ordered Na0.5Li1.5CO3 in C2/m, No. 12 was studied in DFT-PBEsol, where its volume equals 10.4 Å³ per atom.

Within PET-OMat-S (machine-learned potential), the (100) surface plane of TiNiGe in Pnma, No. 62 (d_slab = 9.2 Å) is found to have a surface energy of 1.95 J/m².

Within DFT-r2SCAN, an Au_Pd center (site 2 of 3) in Y3Pd4 in R-3, No. 148 (Au doping level: 12.5%) is found to have a density of states within about 0.4 eV of the Fermi level of 0.533 states/eV per atom.

ordered V3Sn0.25Ge0.25Si0.5 in Fm-3, No. 202 was studied in DFT-PBEsol, where its energy of formation equals -0.37 eV per atom.

Within DFT (LDA), the (100) surface plane of Ta2NbAl9 in C2/m, No. 12 (d_slab = 4.2 Å) is found to have a theoretical band gap of 0.00 eV.

A two-dimensional structure of InSbSTe2 in R3m, No. 160 (number of layers: 1) was studied in HSE06@PBE, where its theoretical band gap equals 0.91 eV.

Within r²SCAN+rVV10, Au substituting for Ag (next to 12 Ag) in Ag3Al4 in I4/mmm (6.67% Au) is found to have a density of states within about 0.4 eV of the Fermi level of 0.286 states/eV per atom.

Within TPSS, a Zn_Al center in C15 CaAl2 (1 in every 16 substituted) (remark: doubtful: it includes the strain energy of another functional's geometry) is found to have a substitution energy of 0.24 eV.

A Ta_i[0] center in M'-type YTaO4 (cell size N_atoms = 24) was studied in DFT (LDA) (remark: doubtful: the moment doesn't fit the electron count, so bands are partly filled on this k-mesh), where its net spin moment of the cell equals 0.781 μB and its largest spin moment on one atom equals 0.288 μB.

ordered In0.8Ga0.2Sb0.2As0.8 in Imm2, No. 44 was studied in PBEsol+D3(BJ), where its energy of mixing from In4GaSb5 and In4GaAs5 in the Imm2 structure equals 1.199 meV/atom.

The (110) surface of GeSe2 in I-42d (15.0 Å film) was studied in DFT-PBE, where its electron affinity equals 4.72 eV.

A two-dimensional structure of ScSbSe2Te in R3m, No. 160 (3 layers thick) was studied in PBE+D3(BJ), where its mean distance to the nearest neighbour equals 2.795 Å, its height between the outermost atoms equals 25.95 Å and its mean spacing of the layers equals 9.612 Å.